DFT results

At the r²SCAN+rVV10 level, Th3MgBi5 [P63/mcm] (elements: Bi and Mg) shows a lowest Bi–Mg antisite pair formation energy of 2.71 eV.